Calculated properties

DFT (r2SCAN) predicts that rocksalt GeS in #225 (at 7.5 GPa) has a lattice constant a of 5.226 Å, a density of 4.872 g/cm³, a mean distance to the nearest neighbour of 2.613 Å, a shortest distance from S to its first shell of neighbours of 2.613 Å, a longest distance from S to its first shell of neighbours of 2.613 Å and a change in volume of -8.784 %. Measurements on GeS (amorphous) at ambient pressure find a density of 3.31 g/cm³ (red-brown form, specific gravity). DFT (PBEsol) predicts that FeNiO2 in #12 (-2.25% uniaxial strain along [010]) has a lattice constant a of 5.377 Å, a lattice constant b of 2.777 Å, a lattice constant c of 5.022 Å, a density of 6.758 g/cm³, a mean distance to the nearest neighbour of 2.070 Å and a shortest distance from Ni to its first shell of neighbours of 2.081 Å.